At the rVV10 level, tungsten shows a unit-cell parameter a of 3.205 Å. Experimentally, it has a = 3.16 Å (bcc, pyrolytic deposit).
At the PBE0 level, BaV6O11 in #194 shows a unit-cell parameter a of 5.826 Å and a unit-cell parameter c of 13.298 Å.